DFT results

We ran r2SCAN on r2SCAN+rVV10 geometries on a surface C atom (bonded to 3 H, and to B of the adsorbate; 0.3 Å below the adsorbate-free surface's top heavy atom) beside reacted BCl3 (split into CH3BCl2 (with CH3 from the slab, with no bond to the surface) and Cl (on Si)) on a-SiO2 terminated by OSi(CH3)3 (2.1 nm⁻²) and OH (2.1 nm⁻²) (0.69 nm⁻² coverage) (remark: one small patch, and a learned potential made the glass; the surface is metastable, as it has a lower form; other products may be lower) and found that its ground-state QTAIM charge of C is -0.70 e and its Bader charge of C with the core hole (hole charge included) is -1.44 e.
When a C atom (in C11H10Co2O5; bonded to O and Co, and to 3 W of the surface; one of 3 alike) of the adsorbed product of the step CCTBA → CO* + C11H10Co2O5* (CCTBA dissociates at its Co-C bond) on bare W(110) (coverage 0.88 per nm²) is calculated with r2SCAN on r2SCAN+rVV10 geometries (remark: the product may have lower forms), the ground-state QTAIM charge of C is 0.13 e, the Bader charge of C with the core hole (hole charge included) is -0.51 e, the Bader electrons gained by the adsorbate upon core-hole creation (overestimates the charge transfer) is 1.07 and the difference between the highest and lowest initial-state C 1s shifts of like atoms is 0.42 eV.
When a C atom (in C6H6N; bonded to H and 2 C, and to Si of the surface) of reacted aniline (split into C6H6N (on Si) and H (on N)) on bare (10-10)-oriented β-Si3N4 surface (0.76 nm⁻² coverage) is calculated with r2SCAN on r2SCAN+rVV10 geometries (remark: other products may be lower; less sure, as electrons probably drifted into a level that the hole pulls down), the Bader charge of C with the core hole (hole charge included) is -1.39 e and the Bader electrons gained by the adsorbate upon core-hole creation (overestimates the charge transfer) is 0.27.
When a C atom (bonded to H, 2 C and Zr; one of 5 alike) of intact adsorbed ZrCp(NMe2)3 on clean NiSi(010) (Pnma setting, b the shortest axis) (0.44 nm⁻² coverage) is calculated with r2SCAN on r2SCAN+rVV10 geometries (remark: the thin slab distorts; the surface is metastable, as it has a lower form; partly dissociated, with a bond stretched by over 18%), the ground-state QTAIM charge of C is -0.10 e and the difference between the highest and lowest initial-state C 1s shifts of like atoms is 0.09 eV.
We ran r2SCAN on r2SCAN+rVV10 geometries on a C atom (in C10H24N3W; bonded to 3 H and C; 2.3 Å above the adsorbate-free surface's top heavy atom; one of 3 alike) of the adsorbed product of the step O-H* + W(NtBu)2(NMe2)2 → O-W(NtBu)2(NMe2)* + HNMe2 on hydroxylated (-111) face of monoclinic-phase HfO2 bearing 2.3 terminal and 2.3 bridging OH groups per square nanometer (0.76 nm⁻² coverage) (remark: the product may have lower forms) and found that its ground-state QTAIM charge of C is 0.05 e, its Bader charge of C with the core hole (hole charge included) is -1.11 e, its Bader electrons gained by the adsorbate upon core-hole creation (overestimates the charge transfer) is 0.15 and its difference between the highest and lowest initial-state C 1s shifts of like atoms is 0.10 eV.
We ran r2SCAN on r2SCAN+rVV10 geometries on a C atom (in C7H19N2Sn; bonded to 3 H and C; one of 2 alike) of the adsorbed product of the step O-H* + Sn(iPr)(NMe2)3 → O-Sn(iPr)(NMe2)2* + HNMe2 on hydroxylated wurtzite ZnO(0001) (5.6 bridging OH/nm²) (0.92 nm⁻² coverage) (remark: the slab has an unscreened polarization field; the product may have lower forms) and found that its ground-state QTAIM charge of C is 0.01 e, its Bader charge of C with the core hole (hole charge included) is -1.11 e and its Bader electrons gained by the adsorbate upon core-hole creation (overestimates the charge transfer) is 0.18.
We ran r2SCAN on r2SCAN+rVV10 geometries on a C atom (bonded to H and 2 C, and to Al of the surface; C-C 1.41 to 1.48 Å, C-surface Al 2.31 Å) of adsorbed Pt(MeCp)Me3 (with a ligand detached from its metal) on clean AlN(10-10) surface (1.08 nm⁻² coverage) (remark: partly dissociated, with a bond stretched by over 18%) and found that its ground-state QTAIM charge of C is -0.44 e, its Bader charge of C with the core hole (hole charge included) is -1.36 e and its Bader electrons gained by the adsorbate upon core-hole creation (overestimates the charge transfer) is 0.21.
When a C atom (bonded to O and Co, and to 3 Ru of the surface; one of 4 alike) of intact adsorbed dicobalt hexacarbonyl tert-butylacetylene on bare (0001)-oriented ruthenium surface (0.63 nm⁻² coverage) is calculated with r2SCAN on r2SCAN+rVV10 geometries (remark: partly dissociated, with a bond stretched by over 18%), the ground-state QTAIM charge of C is 0.48 e, the Bader charge of C with the core hole (hole charge included) is -0.23 e, the Bader electrons gained by the adsorbate upon core-hole creation (overestimates the charge transfer) is 1.11 and the difference between the highest and lowest initial-state C 1s shifts of like atoms is 0.07 eV.